Computed values

wurtzite-structure AlN with an overall cation-site In fraction of 16.7% and the dopants placed only in every other basal plane, stress-free, Al40In8N48 cell, uniform polarization reversal through the layered hexagonal structure
functional: HSE06 on r2SCAN+rVV10 geometries
calculated electronic band gap (at the transition state): 3.53 eV

antipolar orthorhombic (Pbca) ZrO2 with La on 6.25% of the cation sites and compensating vacancies on 1.56% of the O sites, with the dopants filling adjacent cation planes in turn, normal to the polar phase's c axis, stress-free, Zr30La2O63 cell
functional: HSE06 on r2SCAN+rVV10 geometries
remark: not checked against measurements
calculated electronic band gap (counting any defect levels): 4.83 eV

TiO$_2$ in the rutile structure with Hf occupying 1 of the Ti sites in 8 formula units, (110) film clamped to the lattice of SnO2, space group Cm
functional: DD-PBE0 on r2SCAN+rVV10 geometries
remark: not checked against measurements; functionals give different space groups; for one orientation of the dopants
calculated electronic band gap: 3.61 eV

CaTiO$_3$-based perovskite alloy with 4 La on the Ca sublattice and 4 Al on the Ti sublattice per 8 formula units, one quasi-random cell, stress-free, space group P1
functional: HSE06 on r2SCAN+rVV10 geometries
remark: not checked against measurements
calculated electronic band gap: 4.00 eV

Y,Ce-codoped polar orthorhombic (Pca2_1) ZrO$_2$ with Y on 6.25% and Ce on 3.12% of the cation sites and compensating vacancies on 1.56% of the O sites, stress-free, one quasi-random Zr29Y2CeO63 cell
functional: DFT-PBEsol
remark: not checked against measurements
calculated electronic band gap (counting any defect levels): 1.81 eV

monolayer InSe supported on a monolayer of polar α-phase In$_2$Se$_3$, 1×1 on 1×1 cells, the polar layer strained to fit, the polar layer's dipole towards InSe, which lies on its fourfold side
functional: HSE06 on r2SCAN+rVV10 geometries
remark: not checked against measurements
calculated electronic band gap: 1.25 eV

an antiparallel bilayer of ZrSe2 in AbC AcB stacking, at +4% biaxial strain, sites lettered from the bottom, anions in capitals
functional: HSE06 on r2SCAN+rVV10 geometries
remark: not checked against measurements
calculated electronic band gap: 1.61 eV

rock salt-type AlN:Sc (58.3% of cations), stress-free, one quasi-random Sc28Al20N48 cell
functional: DFT-r2SCAN
remark: the same calculation in HSE06 missed its lab check
calculated electronic band gap (counting any defect levels): 1.07 eV